{"formula": "ordered PbS₀.₂₅Se₀.₅Te₀.₂₅", "sg": "No. 99", "xc": "PET-MAD-S 1.6 (machine-learned potential)", "ΔE_f [eV atom⁻¹]": -0.62}
{"formula": "ZrSnS₄", "sg": "No. 115", "xc": "r2SCAN", "ΔE_f [eV atom⁻¹]": -1.12}
{"formula": "C₆H₉N₃Se₂", "sg": "No. 4", "xc": "r2SCAN+D3(BJ)", "ΔE_f [eV atom⁻¹]": -0.04}
{"formula": "FeB-type ZrGe", "xc": "RPA@r2SCAN", "ΔE_f [eV atom⁻¹]": -0.86}
{"formula": "HfAu₄Zn", "sg": "No. 216", "xc": "PBEsol", "ΔE_f [eV atom⁻¹]": -0.04}
{"formula": "Mo₅Al₂C₂N", "sg": "No. 166", "xc": "r2SCAN+rVV10", "remark": "doubtful: it includes the strain energy of another functional's geometry", "ΔE_f [eV atom⁻¹]": -0.14}
{"formula": "Na₃MnO₄", "sg": "No. 121", "xc": "r2SCAN", "ΔE_f [eV atom⁻¹]": -1.85}
{"formula": "ZnAs₂", "sg": "No. 164", "experiment": "ZnAs2 (P21/c): formation enthalpy = -7.6 kcal/mol (298 K)", "xc": "HSE06", "remark": "doubtful: it includes the strain energy of another functional's geometry", "ΔE_f [eV atom⁻¹]": 0.12}
{"formula": "Hg7Cu", "sg": "Cmmm", "xc": "PET-MAD-S 1.6 (machine-learned potential)", "ΔE_f [eV atom⁻¹]": 0.08}
{"formula": "In5AuSb6", "sg": "C222", "xc": "PBEsol", "ΔE_f [eV atom⁻¹]": -0.01}
{"formula": "Sn₇C₇Si₂", "sg": "No. 156", "xc": "r2SCAN", "ΔE_f [eV atom⁻¹]": 1.04}
{"formula": "HgPb₄SSe₄", "sg": "No. 87", "xc": "PBEsol", "ΔE_f [eV atom⁻¹]": -0.43}
{"formula": "ordered Rb₂Se₀.₂₅S₀.₂₅Te₀.₅", "sg": "No. 10", "xc": "HSE06", "ΔE_f [eV atom⁻¹]": -1.11}
{"formula": "SrMg₂V₂O₈", "sg": "No. 160", "xc": "HSE06", "ΔE_f [eV atom⁻¹]": -2.58}
{"formula": "BaSrHgSn", "sg": "No. 216", "xc": "PBEsol", "ΔE_f [eV atom⁻¹]": -0.67}
{"formula": "Pb₇S₅Se₂", "sg": "No. 12", "xc": "r2SCAN+rVV10", "ΔE_f [eV atom⁻¹]": -0.71}
{"formula": "Y₅O", "sg": "No. 166", "xc": "optPBE-vdW", "ΔE_f [eV atom⁻¹]": -0.98}
{"formula": "Ba₃Ag₂P₄", "sg": "No. 12", "xc": "r2SCAN", "ΔE_f [eV atom⁻¹]": -0.84}
{"formula": "Ag₈Pb", "sg": "No. 139", "xc": "r2SCAN", "ΔE_f [eV atom⁻¹]": 0.04}
{"formula": "LiAgCrO4", "sg": "I-4", "xc": "PBEsol", "ΔE_f [eV atom⁻¹]": -1.57}
{"formula": "MgSn₂Se₃", "sg": "No. 71", "xc": "SOGGA", "ΔE_f [eV atom⁻¹]": -0.66}
{"formula": "NaPrRuH₆", "sg": "No. 216", "xc": "r2SCAN", "ΔE_f [eV atom⁻¹]": -0.57}
{"formula": "NbCo₃Si₂", "sg": "No. 123", "xc": "PBEsol", "ΔE_f [eV atom⁻¹]": -0.54}
{"formula": "ZrIr8", "sg": "I4/mmm", "xc": "LDA", "remark": "doubtful: it includes the strain energy of another functional's geometry", "ΔE_f [eV atom⁻¹]": -0.22}